Formula & Space group & Theory & Result \\
\hline
Li2ZrF6 & C2/c & r²SCAN & distance to the convex hull 37 meV atom⁻¹; cohesive energy E_c 5.22 eV per atom; density ρ 3.98 g/cm^3 \\
Sc3Te & #123 & r²SCAN & avg. Im ε_inter for λ from 800 to 2500 nm 21 \\
Rh9YLa2 & #166 & r²SCAN & electron occupation of the 5d subshell per lanthanum atom 2.2; E_F-referenced center of mass of the occupied La 5d partial DOS -2.44 eV; electron occupation of the 4f subshell per lanthanum atom 0.2; E_F-referenced center of mass of the occupied La 4f partial DOS -1.68 eV; electron occupation of the 4d subshell per yttrium atom 1.8; E_F-referenced center of mass of the occupied Y 4d partial DOS -2.56 eV \\
Ru2SeS3 & P21 & r²SCAN & G 122 GPa; E-modulus 296 GPa; Poisson ratio 0.21; density ρ 6.69 g/cm^3; bulk modulus of elasticity 172 GPa; universal anisotropy index (5G_V/G_R + K_V/K_R − 6) 0.37 \\
Pu2CoZnO8 & #65 & r2SCAN+U shifted to the HSE06 gap & energy at which direct absorption first reaches 10 per micrometre 1.99 eV; ideal solar cell efficiency for a 0.5 μm thick absorber with direct absorption only 21.7 % \\
La4IrPtI2 & P2/m & r2SCAN+rVV10 & CIELAB lightness L* 60; CIE 1976 a* coordinate 9; CIE 1976 b* coordinate 4; C* (CIELAB color) 10 \\
BeCeCsS4 & #11 & r2SCAN+rVV10 & volume 25 Å³/atom \\
NiY2Ca & #123 & r²SCAN & C11 92.2 GPa; C12 20.4 GPa; C13 22.8 GPa; C33 71.5 GPa; C44 17.2 GPa; C66 11.2 GPa \\